Simulation summary

Crystal  Symmetry  System  Method  Remark  Result
SiCl₄* → SiCl₃* + Cl* on Mo(321)  -  -  rev-vdW-DF2  not checked against measurements  reaction energy (each species adsorbed separately) -2.26 eV
amorphous SiO₂ surface with an OH density of 4.1 nm⁻²  -  reaction [C2H3O2]* + Ru(cymene)(chd) → [C2H3O2]Ru(cymene)* + chd (Ru(cymene)(chd) = (1,3-cyclohexadiene)(p-cymene)ruthenium) at a full inhibitor layer of acetic acid (bound by AcOH + OH* → C2H3O2* + H2O; 3.4 per nm²), 1.45 nm² surface unit cell  rev-vdW-DF2//r²SCAN+rVV10  not checked against measurements; from a constrained structure, not a true saddle; one patch of a glass that a learned potential made; the products lie above the transition state; the slab has a lower form  transition-state energy (relative to the separated reactants) 2.22 eV
bare Co(0001)  -  surface Co atom (bonded to 9 Co, and to N of the adsorbate; level with the adsorbate-free surface's top heavy atom) beside intact adsorbed pyrrole, coverage 1.19 per nm²  PBEsol ΔSCF on r²SCAN+rVV10 geometries  its lab check passed, but had no case like this; about the mean of a spin-split line  core-level Co 2p3/2 binding-energy shift (relative to the substrate's own line) -0.12 eV
a shorted capacitor of polar (Pca21) Hf0.5Zr0.5O2 (111) between N-ended WN(0001) electrodes  -  6 cation planes thick, ordered alloy, NiAs-type WN strained to fit the film, abrupt single-domain model, polarization counted from cubic fluorite, at the interface that the polarization points away from  r²SCAN+rVV10  not checked against measurements; an electrode reconstructed  areal density of contacts from the film's O to the electrode's W 4.4 per nm²; shortest length of contacts from the film's O to the electrode's W 1.98 Å; mean length of contacts from the film's O to the electrode's W 2.01 Å; areal density of contacts from the film's Hf to the electrode's W 4.4 per nm²; shortest length of contacts from the film's Hf to the electrode's W 3.06 Å; mean length of contacts from the film's Hf to the electrode's W 3.45 Å
reaction AlH2(iPr-amd)* → AlH(iPr-amd)* + H* on Al/Co-terminated CoAl(110)  -  iPr-amd: N,N'-diisopropylacetamidinate  rev-vdW-DF2  this method puts whole depositions too far uphill  reaction energy (each species adsorbed separately) -0.07 eV
4H phase of KNbO₃  -  unstressed P21 phase  r²SCAN+rVV10  not checked against measurements; the 4H hexagonal cell's phonons weren't tested  shortest lattice constant 5.833 Å; middle lattice constant 5.915 Å; longest lattice constant 9.664 Å; volume per formula unit 71.76 Å³; largest displacement from an ideal site 0.27 Å
AlMe3 adsorbed on hydroxylated α-Al2O3(0001), with 5.1 terminal OH and 5.1 bridging OH per nm²  -  associative (non-dissociative) adsorption at 0.73 nm⁻²  HSE06-D3//r²SCAN+rVV10  not checked against measurements; counts from the monomer, though the vapour can be largely dimers  adsorption energy (negative if bound) -1.47 eV
gaseous ZnMe(OAc)  -  name: (acetato)(methyl)zinc  ωB97X-D3(BJ)  -  Zn-C distance (center to ligand) 1.938 Å; Zn-O distance (center to ligand) 2.050 Å; C-Zn-O angle 148 degrees; O-Zn-O angle 64 degrees
a-InGaZnO₄ model prepared by cooling at 3 K/ps  -  O atom (of a hydroxyl; neighbours In at 2.19 Å (which has 6 O), In at 2.20 Å (5 O), In at 2.29 Å (5 O); H at 0.997 Å; 1.0 Å from the defect) at interstitial H (charge +1; as a hydroxyl; nearest metals In at 2.5 Å, In at 2.7 Å, In at 2.7 Å, Zn at 2.7 Å and Ga at 2.7 Å)  r²SCAN  not checked against measurements; a learned potential made the glass; without the cell's charged background, about 0.2 eV higher per unit of positive charge; with the core hole its sign may differ  initial-state O 1s binding-energy shift (relative to its element's mean in the defect-free film) 1.03 eV; initial-state O 1s binding-energy shift (relative to the same atom without the defect) 1.74 eV
B3-type Zn₀.₆₇Mg₀.₃₃O:Ge with cation-site occupancies of 2.08% Ge and 2.08% compensating vacancies  -  cell and ions relaxed to zero stress, single Zn₃₀Mg₁₆GeO₄₈ SQS cell  r²SCAN+rVV10  not checked against measurements  lattice constant a 4.544 Å
gaseous IrCl3(NH2)⁺  -  singlet, cation of: amidotrichloroiridium  ωB97X-D3(BJ)  -  Hirshfeld charge on the Ir atom 0.56 e; least positive Hirshfeld charge on one Cl atom 0.02 e; most positive Hirshfeld charge on one Cl atom 0.07 e; Hirshfeld charge on the amido ligand 0.27 e
tetragonal P42/nmc ZrO₂ with C substituting 3.12% of the cations  -  cell and ions relaxed to zero stress, single Zr₃₁CO₆₄ SQS cell  LDA  the same calculation in r2SCAN+rVV10 missed its lab check; the cell is held, and may deform if free  mean static permittivity (at fixed strain) 38.2; lowest principal static permittivity (at fixed strain) 23.2; middle principal static permittivity (at fixed strain) 43.8; highest principal static permittivity (at fixed strain) 47.6
formation of [Ge(C₂O₄)(OH)₂(H₂O)₂] from [Ge(OH)₄] and C₂H₂O₄ in aqueous solution  -  ligand, in any protonation state: oxalate  DLPNO-CCSD(T)/CBS//B3LYP-D4 plus ωB97M-V/SMD solvation with no outer waters  not checked against measurements, and ωB97M-V/SMD's mean absolute error on binding constants is 8.1 log units  log10 of the equilibrium constant at 25 °C -5.5
SiOFBr⁻(g) → SiOBr⁻(g) + F(g)  -  -  ωB97M-V//ωB97X-D3(BJ)  not checked against measurements  dissociation energy at 0 K 4.45 eV
clean CoSi₂(111) surface with Si–Co–Si trilayer termination  -  C atom (in C3H10AlN; bonded to 3 H and N; one of 3 alike) of reacted AlH3(NMe3) (split into C3H11AlN (on Co and Si) and H (on Co)), coverage = 0.91/nm2  r²SCAN+rVV10  other products may be lower  bond length C-H 1.09 Å; bond length C-N 1.48 Å; height above the adsorbate-free surface's top heavy atom 3.7 Å
Ga1 N1  -  Al in an interstitial position, defects of charge +3 at 1 × 10²⁰ cm⁻³, no scattering by free electrons or holes  HSE06 (partly with r²SCAN force constants) + T-matrix and Boltzmann transport  the same calculation in r2SCAN missed its lab check on dopants that give free carriers; the defect's scattering is probably a little low  mean phonon-defect scattering rate (1 THz) 0.30 ns⁻¹; mean phonon-defect scattering rate (1.5 THz) 1.9 ns⁻¹; mean phonon-defect scattering rate (2 THz) 8.4 ns⁻¹; mean phonon-defect scattering rate (3 THz) 130 ns⁻¹; mean phonon-defect scattering rate (4 THz) 140 ns⁻¹; mean phonon-defect scattering rate (6 THz) 140 ns⁻¹
Ir  -  V_Ir-mediated Ta_Ir diffusion, path: the lowest for long-range travel  GGA-PBEsol  a rival form or path lies close; this method missed its lab check  lowest principal value of the saddle's elastic dipole less the ground state's orientation average (positive if it expands the crystal) -4.3 eV; middle principal value of the saddle's elastic dipole less the ground state's orientation average (positive if it expands the crystal) 6.3 eV; highest principal value of the saddle's elastic dipole less the ground state's orientation average (positive if it expands the crystal) 21.0 eV
gas-phase DEA reaction CoCl₂Br + e⁻ → CoClBr + Cl⁻  -  -  r²SCAN-D4//ωB97X-D3(BJ)  not checked against measurements  thermochemical threshold energy at 0 K -1.00 eV
methylated silica glass (SiCOH) with three Si atoms per methyl group (simulation cell Si₃₀C₁₀O₅₅H₃₀)  -  reaction Si-O + NH3 → Si-NH2 + H-O of one molecule with one Si-O bond, attack on Si bonded to 4 O, cleaving one typical 1.6 Å bond to O that bridges 2 Si at 153°  PBE0-D3(BJ) on r²SCAN+rVV10 geometries  not checked against measurements; the glass is a bond-switching model  energy of the molecule beside the bond before it reacts (relative to the free gas and the empty glass) 1.22 eV
bare (110) face of InP  -  C atom (bonded to O and 2 C; one of 2 alike) of intact adsorbed acetylacetone (enol), coverage = 0.68/nm2  HSE06 ΔSCF on r²SCAN+rVV10 geometries  not checked against measurements; less sure, as electrons probably drifted into a level that the hole pulls down  core-level C 1s binding-energy shift (relative to C bonded to O and 2 C in gaseous Hacac, 1.25, 1.43 and 1.50 Å from its heavy neighbours) -0.85 eV
gas-phase dissociative ionization e⁻ + ZnMe(OEt) → ZnMe + OEt⁺ (rearranged) + 2 e⁻  -  -  PBE0-D3(BJ)//ωB97X-D3(BJ)  not checked against measurements  thermochemical threshold energy at 0 K 9.90 eV
MnP-type NiSi  Pnma  S on Si's site  RPBE  not checked against measurements  lowest principal value of the elastic dipole (positive if it expands the crystal) 1.6 eV; middle principal value of the elastic dipole (positive if it expands the crystal) 2.0 eV; highest principal value of the elastic dipole (positive if it expands the crystal) 2.8 eV
amorphous SiBCN with 8% H (modelled as Si28B24N54C8H10)  -  reaction Si-N + H2O → Si-OH + H-N of one molecule with one Si-N bond, at one 1.71 Å bond picked as typical, with the attacked Si bonded to 3 N and 1 C, and the leaving N to 1 H and 2 Si at angles of 114° and 128° to the bond  rev-vdW-DF2 on r²SCAN+rVV10 geometries  barely checked against measurements; the glass is a bond-switching model; this glass's gap and easiest reactions may be those of defects; probably about 0.2 eV too low, to judge by coupled cluster on molecules; the attacked bond doesn't fully break  transition-state energy (relative to the free gas and the empty glass) 1.46 eV; activation barrier (from the molecule's lowest state beside the bond) 2.10 eV
Σ59 (3 3 10)[1-10] symmetric tilt grain boundary in bcc Nb  -  -  r²SCAN  may depend on the cell's size  radius of the largest interstitial hole, to the nearest nucleus 2.07 Å